DFT results

With r2SCAN shifted to the HSE06 gap, we obtain for Ag$_{3}$BS$_{3}$ (C2/c, no. 15) a 589 nm refractive index for polarization 3° off the c-axis of 2.56, a refractive index n$_{b}$ at 589 nm of 2.81 and an index of refraction at 589 nm approximately perpendicular to the bc-plane of 2.85. Calculations on RaSi$_{4}$O$_{9}$ (P$\bar{6}$c2, no. 188) with r2SCAN shifted to the HSE06 gap yield a refractive index for 589 nm light polarised normal to the c axis of 1.66 and a RI at 589 nm (along c) of 1.65. With r2SCAN shifted to the HSE06 gap, we obtain for Cu$_{2}$Cr$_{3}$TaS$_{8}$ (Pmna, no. 53) an index of refraction for a-polarized light (589 nm) of 3.81, a refractive index n$_{b}$ at 589 nm of 3.85 and a RI at 589 nm (along c) of 3.60. With r2SCAN shifted to the HSE06 gap, we obtain for Li$_{2}$AgF$_{6}$ (P4$_{2}$/mnm, no. 136) a refractive index for 589 nm light polarised normal to the c axis of 2.63 and a RI at 589 nm (along c) of 2.11. Calculations on LiBrO4·H2O (C2/c) with r2SCAN shifted to the HSE06 gap yield a refractive index at 589 nm for light polarized at 43° to a of 1.67, a refractive index n$_{b}$ at 589 nm of 1.68 and a 589 nm refractive index for polarization 21° off the c-axis of 1.69. Calculations on InHfF$_{5}$ (Immm, no. 71) with r2SCAN+rVV10 shifted to the HSE06 gap yield an index of refraction for a-polarized light (589 nm) of 1.72, a refractive index n$_{b}$ at 589 nm of 1.78 and a RI at 589 nm (along c) of 1.72. Calculations on TlCuMnCl$_{6}$ (C2, no. 5) with r2SCAN+U+rVV10 shifted to the HSE06 gap yield a 589 nm refractive index for polarization 21° off the c-axis of 1.68, a refractive index at 589 nm for light polarized at 16° to a of 1.90 and a refractive index n$_{b}$ at 589 nm of 2.23. Calculations on RbAuI$_{2}$Br (C2/m, no. 12) with r2SCAN+rVV10 shifted to the HSE06 gap yield a refractive index n$_{b}$ at 589 nm of 1.17, a RI at 589 nm (along c) of 1.15 and an index of refraction for 589 nm light polarized perpendicular to the bc-plane of 2.35.